Crystal, Space group, Theory, Mean density of states in a window of roughly ±0.2 eV centred on EF [states/eV per atom]
hexagonal SnCN2, "P6_3/mmc, No. 194", optB88-vdW, 0.039